The (001) face of monoclinic Na2ThAg2Se4 [C2/m] (d_slab = 20.8 Å) was studied in DFT-r2SCAN, where its surface energy equals 0.20 J/m2.

A nanosheet of monoclinic VPdTe4 [Cm] (2 layers thick) was studied in r²SCAN+D3(BJ), where its density of states within about 0.2 eV of the Fermi level equals 0.371 states/eV per atom, its spin polarisation near the Fermi level equals -6.90 % and its largest spin moment on one atom equals 1.473 μB.

Within DFT-r2SCAN, a neutral indium-on-copper antisite (In_Cu) (site 2 of 2) in hexagonal MnCu4In [P63mc] (supercell of 36 atoms) is found to have a mean outward shift of the defect site's first shell of neighbours of 0.087 Å and a largest shift of a host atom of 0.122 Å.

The (110) face of tetragonal Ti5Ru3 [P4/mmm] (d_slab = 4.3 Å) was studied in HISS (remark: doubtful: it includes the strain energy of another functional's geometry), where its surface energy equals 2.56 J/m2.

Within HSE12s, the (010) face of monoclinic MgZn2Te3 [Cc] (d_slab = 19.8 Å) is found to have a calculated smallest direct gap of 2.749 eV.

Within MS-B86bl, cubic ScCuZnAl [F-43m] is found to have a density of states within about 0.4 eV of the Fermi level of 0.284 states/eV per atom.

A cadmium-for-indium substitution (Cd_In) (next to 3 Ag and 9 In) in trigonal Ag3In4Sn [P3m1] (sublattice concentration 1/16) was studied in r²SCAN+rVV10+SOC (remark: doubtful: it includes the strain energy of another functional's geometry), where its substitution energy equals -0.08 eV.

Within MACE-MPA-0 (machine-learned potential), TiRuIrSn [Imm2] is found to have an elastic constant C44 of 92.07 GPa, a Poisson's ratio (Hill average) of 0.318, a longitudinal speed of sound in a polycrystal of 5.425 km/s, a transverse speed of sound in a polycrystal of 2.804 km/s and an elastic Debye temperature of 373.6 K.

Within DFT-HSE06, the (10-10) face of rhombohedral PdNiF6 [R-3] (d_slab = 4.3 Å) (remark: doubtful: the run may have ended in a false, metastable or unconverged electronic or spin state) is found to have a work function of 8.76 eV.

A thin film exposing the (010) face of Sc3Ta2NbC6 (thickness ≈ 14 Å, indexed as {11-20} in the underlying hexagonal cell, Hf substituted for the outermost Sc) was studied in BEEF-vdW, where its work function equals 4.19 eV.

Within r²SCAN+D3(BJ), a neutral Sn-on-Ti antisite in HfTiSnS6 [P3m1] (36-atom cell) is found to have a mean outward shift of the defect site's first shell of neighbours of 0.093 Å and a largest shift of a host atom of 0.111 Å.

Within DFT-r2SCAN, tetragonal MnNi2 [I41/amd] (remark: doubtful: it includes the strain energy of another functional's geometry) is found to have a formation energy of -0.19 eV/atom.

Within r²SCAN+D3(BJ)-ATM+SOC, a phosphorus-for-arsenic substitution (P_As) (next to 2 Al and 2 B) in tetragonal AlBAs2 [P-4m2] (sublattice concentration 1/16) is found to have a substitution energy of -0.36 eV.

A tantalum-for-zirconium substitution (Ta_Zr) (15-fold site) in orthorhombic MgZr3N [Cmcm] (sublattice concentration 1/18) was studied in DFT-PBEsol, where its density of states within about 0.4 eV of the Fermi level equals 0.650 states/eV per atom.

Within DFT-r2SCAN, Ir substituting for Pt (12-fold site) in Pt5InGe [P4/mmm] (1 in 20) is found to have a lattice constant a of 3.984 Å, a lattice constant c of 7.196 Å, a mean distance from the doped site to its 12 nearest neighbours of 2.838 Å and a change in volume per atom of -0.181 %.

monoclinic ScGaSi2O7 [C2] was studied in DFT-PBEsol, where its mean electron effective mass equals 0.63 m_e.

The (110) face of cubic Fr2NaInF6 [Fm-3m] (d_slab = 6.4 Å) was studied in DFT-PBEsol, where its calculated band gap equals 4.96 eV.

NbRhAs2 [Pnma] was studied in DFT (LDA), where its density of states within about 0.4 eV of the Fermi level equals 0.482 states/eV per atom.

Within DFT-PBEsol, a nanosheet of LaTe2S (remark: doubtful) is found to have a work function of 4.78 eV.

A neutral iodine-on-bromine antisite (I_Br) in tetragonal Rb2PdI2Br4 [I4/mmm] (supercell of 36 atoms) was studied in AM05, where its calculated widest gap near the Fermi level equals 0.270 eV and its calculated gap between filled and empty levels equals 0.270 eV.

The (11-20) face of rhombohedral TiCoSi4 [R-3m] (d_slab = 7.2 Å) was studied in optB86b-vdW, where its work function equals 4.72 eV.

Within DFT-HSE06, an arsenic-for-sulfur substitution (As_S) in monoclinic Ag3SbS2Se2 [C2] (sublattice concentration 1/8) is found to have a calculated gap between filled and empty levels of 0.000 eV.

Within DFT-PBEsol, monoclinic Ga2AlAsS3 [Cm] is found to have a shear modulus (Hill average) of 24.37 GPa, a Young's modulus (Hill average) of 60.92 GPa, a highest zone-centre vibration of the computed cell of 498.5 cm⁻¹, a Poisson's ratio (Hill average) of 0.250, a longitudinal speed of sound in a polycrystal of 4.521 km/s and a transverse speed of sound in a polycrystal of 2.611 km/s.

Within DFT-PBEsol, Pd substituting for Rh in RhFeNi2O6 [R3] (1 in 4) is found to have a net spin moment of the cell of 11 μB and a largest spin moment on one atom of 1.333 μB.

Within DFT-r2SCAN, a neutral missing mercury atom (v_Hg) in orthorhombic ordered Cd0.5Hg0.25Zn0.25Se [Amm2] (supercell of 32 atoms) (remark: doubtful: the moment doesn't fit the electron count, so bands are partly filled on this k-mesh) is found to have a net spin moment of the cell of 0.661 μB and a largest spin moment on one atom of 0.132 μB.

Within DFT-HSE06, monoclinic V2Pd5 [C2/c] is found to have a density of states within about 0.4 eV of the Fermi level of 0.459 states/eV per atom, a spin polarisation near the Fermi level of 23.11 % and a largest spin moment on one atom of 2.092 μB.

Within r²SCAN+rVV10, Al substituting for V (site 1 of 2) in TaWV2S8 [Pmm2] (1 in 4) (remark: doubtful) is found to have a net spin moment of the cell of 3.279 μB.

Within DFT-r2SCAN, a silicon-for-gallium substitution (Si_Ga) (14-fold site) in cubic ScCoGa3 [Pm-3m] (sublattice concentration 1/18) is found to have a substitution energy of 0.15 eV.

The (100) surface of K2CdSnS4 [I-42m] (15.4 Å film) was studied in DFT-r2SCAN, where its ionization energy equals 6.33 eV.

rhombohedral Pd3CuSe6 [R3] was studied in DFT-r2SCAN, where its density of states within about 0.4 eV of the Fermi level equals 0.418 states/eV per atom.

Within MS-PBEl, a nanosheet of rhombohedral Na2ZrCl6 [R-3] (2 layers thick) is found to have an ionization energy of 8.28 eV.

Within DFT (LDA), monoclinic Ge2SnF8 [C2/m] is found to have a hole mass (harmonic mean over directions) of 1.907 m_e.